Computed values

RPBE ΔSCF on r²SCAN+rVV10 geometries run on bare Pd(111), surface Pd atom (bonded to 9 Pd, and to N of the adsorbate; 0.2 Å above the adsorbate-free surface's top heavy atom) beside reacted NF3 (split into F2N (on Pd) and F (on Pd)), coverage 0.95 per nm² (remark: its lab check passed, but had no case like this; other products may be lower) finished: Pd 3d5/2 binding energy (referenced to the Fermi level, calibrated to one measured line) = 336.10 eV, Pd 3d5/2 chemical shift referenced to the substrate's own Pd 3d5/2 line = 1.01 eV